DFT results

r2SCAN+rVV10 run on amorphous Zr85Ta9Si6 oxide (remark: a learned potential made the glass) finished: vibrational specific heat (harmonic, T = 100 K) = 0.167 kJ/(kg K), vibrational specific heat (harmonic, T = 150 K) = 0.266 kJ/(kg K), vibrational specific heat (harmonic, T = 200 K) = 0.342 kJ/(kg K), vibrational specific heat (harmonic, T = 250 K) = 0.399 kJ/(kg K), vibrational specific heat (harmonic, T = 300 K) = 0.441 kJ/(kg K), vibrational specific heat (harmonic, T = 400 K) = 0.494 kJ/(kg K)
r2SCAN+rVV10 run on amorphous Sb31Te69 (remark: a learned potential made the glass) finished: vibrational specific heat (harmonic, T = 100 K) = 0.170 kJ/(kg K), vibrational specific heat (harmonic, T = 150 K) = 0.184 kJ/(kg K), vibrational specific heat (harmonic, T = 200 K) = 0.190 kJ/(kg K), vibrational specific heat (harmonic, T = 250 K) = 0.193 kJ/(kg K), vibrational specific heat (harmonic, T = 300 K) = 0.194 kJ/(kg K), vibrational specific heat (harmonic, T = 400 K) = 0.196 kJ/(kg K)
r2SCAN+rVV10 run on amorphous Y59Si41 oxide (remark: a learned potential made the glass) finished: vibrational specific heat (harmonic, T = 500 K) = 0.632 kJ/(kg K), vibrational specific heat (harmonic, T = 600 K) = 0.659 kJ/(kg K)
r2SCAN+rVV10 run on amorphous Ta71Ti17Ge12 oxide (remark: a learned potential made the glass) finished: vibrational specific heat (harmonic, T = 500 K) = 0.400 kJ/(kg K), vibrational specific heat (harmonic, T = 600 K) = 0.415 kJ/(kg K)
r2SCAN meta-GGA run on amorphous Co69Y24B7 (remark: a learned potential made the glass) finished: vibrational specific heat (harmonic, T = 500 K) = 0.386 kJ/(kg K), vibrational specific heat (harmonic, T = 600 K) = 0.389 kJ/(kg K)
r2SCAN+rVV10 run on amorphous ZrTaHfOx (Zr:Ta:Hf = 54:27:19) (remark: a learned potential made the glass) finished: vibrational specific heat (harmonic, T = 100 K) = 0.141 kJ/(kg K), vibrational specific heat (harmonic, T = 150 K) = 0.217 kJ/(kg K), vibrational specific heat (harmonic, T = 200 K) = 0.277 kJ/(kg K), vibrational specific heat (harmonic, T = 250 K) = 0.321 kJ/(kg K), vibrational specific heat (harmonic, T = 300 K) = 0.354 kJ/(kg K), vibrational specific heat (harmonic, T = 400 K) = 0.395 kJ/(kg K)
r2SCAN+rVV10 run on amorphous TaYTiOx (Ta:Y:Ti = 64:31:5) (remark: a learned potential made the glass) finished: vibrational specific heat (harmonic, T = 100 K) = 0.143 kJ/(kg K), vibrational specific heat (harmonic, T = 150 K) = 0.210 kJ/(kg K), vibrational specific heat (harmonic, T = 200 K) = 0.261 kJ/(kg K), vibrational specific heat (harmonic, T = 250 K) = 0.300 kJ/(kg K), vibrational specific heat (harmonic, T = 300 K) = 0.329 kJ/(kg K), vibrational specific heat (harmonic, T = 400 K) = 0.366 kJ/(kg K)
r2SCAN meta-GGA run on amorphous PdCuNiP (atomic ratio Pd:Cu:Ni:P = 40:30:10:20) (remark: a learned potential made the glass) finished: vibrational specific heat (harmonic, T = 100 K) = 0.215 kJ/(kg K), vibrational specific heat (harmonic, T = 150 K) = 0.266 kJ/(kg K), vibrational specific heat (harmonic, T = 200 K) = 0.293 kJ/(kg K), vibrational specific heat (harmonic, T = 250 K) = 0.307 kJ/(kg K), vibrational specific heat (harmonic, T = 300 K) = 0.316 kJ/(kg K), vibrational specific heat (harmonic, T = 400 K) = 0.325 kJ/(kg K)
r2SCAN+rVV10 run on amorphous Hf-Y-O-N (cation ratio Hf:Y = 70:30, N/(N+O) = 0.4) (remark: a learned potential made the glass) finished: vibrational specific heat (harmonic, T = 500 K) = 0.326 kJ/(kg K), vibrational specific heat (harmonic, T = 600 K) = 0.336 kJ/(kg K)
r2SCAN+rVV10 run on amorphous Ge30Sb13As12Te45 (remark: a learned potential made the glass) finished: vibrational specific heat (harmonic, T = 500 K) = 0.237 kJ/(kg K), vibrational specific heat (harmonic, T = 600 K) = 0.238 kJ/(kg K)
r2SCAN+rVV10 run on amorphous ZrAlTaOx (Zr:Al:Ta = 53:36:11) (remark: a learned potential made the glass) finished: vibrational specific heat (harmonic, T = 500 K) = 0.578 kJ/(kg K), vibrational specific heat (harmonic, T = 600 K) = 0.601 kJ/(kg K)
r2SCAN+rVV10 run on amorphous Si78H16N6 at 2.285 g/cm³ (remark: a learned potential made the glass) finished: vibrational specific heat (harmonic, T = 500 K) = 0.921 kJ/(kg K), vibrational specific heat (harmonic, T = 600 K) = 0.957 kJ/(kg K)
r2SCAN+rVV10 run on amorphous SiBCaOx (Si:B:Ca = 56:38:6) (remark: a learned potential made the glass; the cells have voids) finished: vibrational specific heat (harmonic, T = 100 K) = 0.291 kJ/(kg K), vibrational specific heat (harmonic, T = 150 K) = 0.440 kJ/(kg K), vibrational specific heat (harmonic, T = 200 K) = 0.569 kJ/(kg K), vibrational specific heat (harmonic, T = 250 K) = 0.680 kJ/(kg K), vibrational specific heat (harmonic, T = 300 K) = 0.775 kJ/(kg K), vibrational specific heat (harmonic, T = 400 K) = 0.926 kJ/(kg K)
r2SCAN+rVV10 run on amorphous Al39Si31Hf21Zr9 oxide (remark: a learned potential made the glass) finished: vibrational specific heat (harmonic, T = 500 K) = 0.623 kJ/(kg K), vibrational specific heat (harmonic, T = 600 K) = 0.655 kJ/(kg K)
r2SCAN meta-GGA run on amorphous Ni–W (66 at.% Ni and 34 at.% W) (remark: a learned potential made the glass; some cells are partly ordered) finished: vibrational specific heat (harmonic, T = 100 K) = 0.147 kJ/(kg K), vibrational specific heat (harmonic, T = 150 K) = 0.190 kJ/(kg K), vibrational specific heat (harmonic, T = 200 K) = 0.211 kJ/(kg K), vibrational specific heat (harmonic, T = 250 K) = 0.222 kJ/(kg K), vibrational specific heat (harmonic, T = 300 K) = 0.229 kJ/(kg K), vibrational specific heat (harmonic, T = 400 K) = 0.236 kJ/(kg K)
r2SCAN meta-GGA run on amorphous WZr (atomic ratio W:Zr = 75:25) (remark: a learned potential made the glass; some cells are partly ordered) finished: vibrational specific heat (harmonic, T = 100 K) = 0.112 kJ/(kg K), vibrational specific heat (harmonic, T = 150 K) = 0.133 kJ/(kg K), vibrational specific heat (harmonic, T = 200 K) = 0.142 kJ/(kg K), vibrational specific heat (harmonic, T = 250 K) = 0.146 kJ/(kg K), vibrational specific heat (harmonic, T = 300 K) = 0.149 kJ/(kg K), vibrational specific heat (harmonic, T = 400 K) = 0.152 kJ/(kg K)
r2SCAN+rVV10 run on amorphous Ag–Si–Sb–Se (24 at.% Ag, 10 at.% Si, 13 at.% Sb and 53 at.% Se) (remark: a learned potential made the glass) finished: vibrational specific heat (harmonic, T = 500 K) = 0.283 kJ/(kg K), vibrational specific heat (harmonic, T = 600 K) = 0.285 kJ/(kg K)
r2SCAN+rVV10 run on amorphous Al-Hf-Si-Zr-O-N (cation ratio Al:Hf:Si:Zr = 48:42:5:5, N/(N+O) = 0.33) (remark: a learned potential made the glass) finished: vibrational specific heat (harmonic, T = 500 K) = 0.460 kJ/(kg K), vibrational specific heat (harmonic, T = 600 K) = 0.481 kJ/(kg K)
r2SCAN+rVV10 run on amorphous AlTaTiOx (Al:Ta:Ti = 70:24:6) (remark: a learned potential made the glass) finished: vibrational specific heat (harmonic, T = 100 K) = 0.164 kJ/(kg K), vibrational specific heat (harmonic, T = 150 K) = 0.271 kJ/(kg K), vibrational specific heat (harmonic, T = 200 K) = 0.364 kJ/(kg K), vibrational specific heat (harmonic, T = 250 K) = 0.438 kJ/(kg K), vibrational specific heat (harmonic, T = 300 K) = 0.497 kJ/(kg K), vibrational specific heat (harmonic, T = 400 K) = 0.576 kJ/(kg K)
r2SCAN+rVV10 run on amorphous Si63Mg37 oxynitride with 30% N (remark: a learned potential made the glass) finished: vibrational specific heat (harmonic, T = 500 K) = 1.00 kJ/(kg K), vibrational specific heat (harmonic, T = 600 K) = 1.06 kJ/(kg K)
r2SCAN+rVV10 run on amorphous Si-Y-O-N (cation ratio Si:Y = 71:29, N/(N+O) = 0.39) (remark: a learned potential made the glass) finished: vibrational specific heat (harmonic, T = 100 K) = 0.201 kJ/(kg K), vibrational specific heat (harmonic, T = 150 K) = 0.321 kJ/(kg K), vibrational specific heat (harmonic, T = 200 K) = 0.423 kJ/(kg K), vibrational specific heat (harmonic, T = 250 K) = 0.508 kJ/(kg K), vibrational specific heat (harmonic, T = 300 K) = 0.577 kJ/(kg K), vibrational specific heat (harmonic, T = 400 K) = 0.679 kJ/(kg K)
r2SCAN+rVV10 run on amorphous Zr-Lu-O-N (cation ratio Zr:Lu = 67:33, N/(N+O) = 0.5) (remark: a learned potential made the glass) finished: vibrational specific heat (harmonic, T = 100 K) = 0.144 kJ/(kg K), vibrational specific heat (harmonic, T = 150 K) = 0.215 kJ/(kg K), vibrational specific heat (harmonic, T = 200 K) = 0.269 kJ/(kg K), vibrational specific heat (harmonic, T = 250 K) = 0.309 kJ/(kg K), vibrational specific heat (harmonic, T = 300 K) = 0.338 kJ/(kg K), vibrational specific heat (harmonic, T = 400 K) = 0.374 kJ/(kg K)
r2SCAN+rVV10 run on amorphous SiYBOx (Si:Y:B = 49:30:21) (remark: a learned potential made the glass) finished: vibrational specific heat (harmonic, T = 500 K) = 0.778 kJ/(kg K), vibrational specific heat (harmonic, T = 600 K) = 0.824 kJ/(kg K)
r2SCAN+rVV10 run on amorphous Ta50Ti30Nb20 oxide (remark: a learned potential made the glass) finished: vibrational specific heat (harmonic, T = 100 K) = 0.159 kJ/(kg K), vibrational specific heat (harmonic, T = 150 K) = 0.238 kJ/(kg K), vibrational specific heat (harmonic, T = 200 K) = 0.300 kJ/(kg K), vibrational specific heat (harmonic, T = 250 K) = 0.347 kJ/(kg K), vibrational specific heat (harmonic, T = 300 K) = 0.382 kJ/(kg K), vibrational specific heat (harmonic, T = 400 K) = 0.428 kJ/(kg K)